{"formula": "Ni12Zn3Si", "sg": "Im-3m, #229", "xc": "DFT-r2SCAN", "formation energy per atom [eV atom⁻¹]": -0.2}